Computed values

cubic MgHfZn$_{2}$(110) slab (Fm-3m), slab thickness = 4.6 Å by PBEsol -> surface energy 1.27 J/m²
tetragonal PdCuZnAl(110) slab (P4mm), slab thickness = 6.4 Å by HSE06 (remark: doubtful: it includes the strain energy of another functional's geometry) -> surface energy 1.22 J/m²
monoclinic La$_{3}$Pt$_{2}$Zn$_{4}$ (C2/m), Ni on the Pt site, on 1 of 6 sublattice sites by HSE06 (remark: doubtful: it includes the strain energy of another functional's geometry) -> substitution energy 1.96 eV
rhombohedral AgCu$_{3}$(11-20) slab (R-3m), slab thickness = 6.6 Å by BEEF-vdW (remark: doubtful: it includes the strain energy of another functional's geometry) -> surface energy 1.03 J/m²
Ba2ZnHg3Al2Ge2 (C2) by PET-OMat-S (machine-learned potential) -> volume 25.3 Å³ per atom
hexagonal MnNi$_{6}$Zn (P-6m2), neutral H interstitial defect, 24-atom supercell by r2SCAN+rVV10 -> density of states within about 0.4 eV of the Fermi level 0.698 states/eV per atom, spin polarisation near the Fermi level -46.91 %, net spin moment of the cell 20.6 μB, largest spin moment on one atom 3.614 μB
monoclinic ScPb$_{2}$BiO$_{6}$(010) slab (P2$_{1}$/c), slab thickness = 11.7 Å by HSE06 -> ionization energy 6.50 eV
Hg4AgPd4 (I4/mmm) by OFR2 (remark: doubtful: it includes the strain energy of another functional's geometry) -> energy of mixing from Hg4Ag5 and Hg4Pd5 in the I4/mmm structure -17.73 meV/atom
monoclinic TiS$_{2}$I$_{2}$ (C2/m), two-dimensional (2D) nanosheet, 1L nanosheet by LDA -> ionization energy 5.98 eV
HfS2 (R-3m), sheet, 3 layers by HSE12 -> ionization energy 7.19 eV
NiAs-type SnCu, Au on the Cu site, on 1 of 16 sublattice sites by r2SCAN+rVV10 -> substitution energy -0.23 eV
tetragonal BaCu$_{2}$O$_{2}$ (I4$_{1}$/amd), B on the Cu site, on 1 of 12 sublattice sites by HSE06 (remark: doubtful: it includes the strain energy of another functional's geometry) -> substitution energy -0.37 eV
AuPd$_{2}$InSn$_{2}$, slab cut parallel to the (10-10) plane, ≈12-Å-thick layer with the outermost Sn substituted by Cu, indices in the ordered crystal's lattice basis by PBEsol -> theoretical band gap 0.00 eV
Ag7Al (I4/mmm), (100) surface, 8.1 Å film by LDA (remark: doubtful: it includes the strain energy of another functional's geometry) -> surface energy 1.45 J/m²
CdHgS2 (P-4m2), (100) surface, 18.6 Å film by PET-OMat-S (machine-learned potential) -> surface energy 0.26 J/m²
trigonal HfNbSn$_{2}$S$_{8}$ (P3m1), Bi on the Sn site (site 2 of 2), on 1 of 6 sublattice sites by r2SCAN+D3(BJ) -> density of states within about 0.4 eV of the Fermi level 0.238 states/eV per atom
monoclinic Pd$_{2}$Au$_{2}$Cu(110) slab (C2/m), slab thickness = 7.1 Å by PBEsol -> density of states within about 0.2 eV of the Fermi level 0.603 states/eV per atom
rhombohedral InBiTe$_{2}$(11-20) slab (R-3m), slab thickness = 4.5 Å by HSE06 -> theoretical band gap 1.01 eV
rhombohedral Co$_{2}$AgAl$_{4}$(11-20) slab (R-3m), slab thickness = 7.0 Å by optB86b-vdW (remark: doubtful: it includes the strain energy of another functional's geometry) -> surface energy 1.67 J/m²
monoclinic Ag$_{4}$SbAs$_{3}$Se$_{4}$ (Pm) by PBEsol -> density of states within about 0.4 eV of the Fermi level 0.147 states/eV per atom, energy of mixing from AgSbSe and AgAsSe in the Pnma structure -0.911 meV/atom
rhombohedral Ag$_{12}$In$_{6}$Sn (R-3) by r2SCAN+D3(BJ) -> density of states within about 0.4 eV of the Fermi level 0.310 states/eV per atom
Zr7TiN8 (P4/mmm) by OFR2 -> density of states within about 0.4 eV of the Fermi level 0.348 states/eV per atom
hexagonal SnSiCo$_{6}$Ge$_{4}$ (P6/mmm) by LDA (remark: doubtful: it includes the strain energy of another functional's geometry) -> energy of mixing from SnCo3Ge2 and SiCo3Ge2 in the P6/mmm structure 21.47 meV/atom
TiS2 (I41/amd) by HSE06 -> theoretical widest gap near the Fermi level 0.228 eV, theoretical gap between filled and empty levels 0.228 eV; vs expt.: TiS2 (P-3m1): band gap 0.2 eV (approximate, degenerate semiconductor)